First-principles data

With OFR2, we obtain for NiAg8In5 [No. 38] a density of states N(E) averaged over approximately E_F ± 0.4 eV of 0.346 states/eV per atom.

With SOGGA, we obtain for GaAs5 [No. 9] (pressure: 6 GPa) a density of states N(E) averaged over approximately E_F ± 0.4 eV of 0.318 states/eV per atom.

With hybrid DFT (HSE06), we obtain for FeCo2Ni9 [No. 123] (pressure: 8 GPa) (remark: doubtful: the cells may be in different spin or electronic states, so their differences needn't come from the stated change) a density of states N(E) averaged over approximately E_F ± 0.4 eV of 0.261 states/eV per atom, a spin polarization P close to the Fermi level of -17.77 % and a max. atomic spin moment m_s of 3.396 Bohr magnetons.

Calculations on TaAg6Al5 [Cmmm] (on the lattice of TaRu6Al5) with DFT (r2SCAN) yield a density of states N(E) averaged over approximately E_F ± 0.4 eV of 0.368 states/eV per atom.

Calculations on Nb3Mo13 [No. 38] ((001) in-plane biaxial strain of -1.6%) with DFT (r2SCAN) yield a density of states N(E) averaged over approximately E_F ± 0.4 eV of 0.517 states/eV per atom, an elastic strain energy of 10.08 meV/atom and an average in-plane stress (tensile positive) of -6.816 GPa.

With MVS, we obtain for LiTaO2 [No. 156] (P3m1-ordered, unlike-pair fraction 38%) a density of states N(E) averaged over approximately E_F ± 0.4 eV of 0.251 states/eV per atom.

With BEEF-vdW, we obtain for Pt4Au2InGa [No. 123] a density of states N(E) averaged over approximately E_F ± 0.4 eV of 0.321 states/eV per atom.

Calculations on Ag12Sn3Au [No. 42] with DFT (PBEsol) (remark: doubtful: the average over energy may be far from the value at the Fermi level itself, and can even change the other way) yield a density of states N(E) averaged over approximately E_F ± 0.4 eV of 0.291 states/eV per atom.

With DFT (PBEsol), we obtain for Ir5Ni7 [No. 156] a density of states N(E) averaged over approximately E_F ± 0.4 eV of 1.676 states/eV per atom, a spin polarization P close to the Fermi level of -7.89 % and a max. atomic spin moment m_s of 0.655 Bohr magnetons.

With DFT (r2SCAN), we obtain for Zr3As [I-4] (on the lattice of Zr3Sb) a density of states N(E) averaged over approximately E_F ± 0.4 eV of 0.779 states/eV per atom.

With AM05, we obtain for Fe3Co3PdNi5 [No. 25] (pressure: 16 GPa) a density of states N(E) averaged over approximately E_F ± 0.4 eV of 0.869 states/eV per atom, a spin polarization P close to the Fermi level of -38.42 % and a max. atomic spin moment m_s of 2.678 Bohr magnetons.

With DFT (PBEsol), we obtain for LiMnAsO [Pmma] a density of states N(E) averaged over approximately E_F ± 0.4 eV of 0.177 states/eV per atom and a max. atomic spin moment m_s of 2.628 Bohr magnetons.

Calculations on Ti2V6C4AsP3 [No. 8] with r2SCAN+rVV10 yield a density of states N(E) averaged over approximately E_F ± 0.4 eV of 0.389 states/eV per atom.

Calculations on Nb2V2Pt [No. 8] with revTPSS yield a density of states N(E) averaged over approximately E_F ± 0.4 eV of 1.153 states/eV per atom.

Calculations on IrRh5Al8 [No. 10] ((001) in-plane biaxial strain of -0.75%) with DFT (PBEsol) yield a density of states N(E) averaged over approximately E_F ± 0.4 eV of 0.421 states/eV per atom, an elastic strain energy of 1.555 meV/atom and an average in-plane stress (tensile positive) of -2.259 GPa.

Calculations on Fe4O5 [No. 63] with HSE12s (remark: not the ground state) yield a density of states N(E) averaged over approximately E_F ± 0.4 eV of 0.090 states/eV per atom, a spin polarization P close to the Fermi level of -100 % and a max. atomic spin moment m_s of 4.223 Bohr magnetons.

With rev-vdW-DF2, we obtain for SbAs [Imm2] (remark: doubtful) a density of states N(E) averaged over approximately E_F ± 0.4 eV of 0.158 states/eV per atom.

With rMS-RPBEl, we obtain for In2Au4SbBi [No. 22] (remark: doubtful) a density of states N(E) averaged over approximately E_F ± 0.4 eV of 0.401 states/eV per atom.

With AM05, we obtain for manganese aluminum [No. 74] (spin-restricted) a density of states N(E) averaged over approximately E_F ± 0.4 eV of 1.323 states/eV per atom.

Calculations on Hf2NiCu3AlGa [No. 156] (pressure: 5 GPa) with DFT (r2SCAN) yield a density of states N(E) averaged over approximately E_F ± 0.4 eV of 0.386 states/eV per atom.

Calculations on Cr6FeCoB4 [No. 38] ((001) in-plane biaxial strain of -0.8%) with DFT (PBEsol) yield a density of states N(E) averaged over approximately E_F ± 0.4 eV of 0.750 states/eV per atom, an elastic strain energy of 2.359 meV/atom and an average in-plane stress (tensile positive) of -5.215 GPa.

With v2-sregTM, we obtain for Fe2CoMn3 [No. 10] (pressure: 8 GPa) a density of states N(E) averaged over approximately E_F ± 0.4 eV of 1.084 states/eV per atom and a max. atomic spin moment m_s of 1.414 Bohr magnetons.

Calculations on Hf15Co [No. 65] with hybrid DFT (HSE06) yield a density of states N(E) averaged over approximately E_F ± 0.4 eV of 1.038 states/eV per atom.

Calculations on CuSn3O4 [No. 99] ((001) in-plane biaxial strain of +1%) with rev-vdW-DF2 yield a density of states N(E) averaged over approximately E_F ± 0.4 eV of 0.254 states/eV per atom, an elastic strain energy of 1.723 meV/atom and an average in-plane stress (tensile positive) of 1.728 GPa.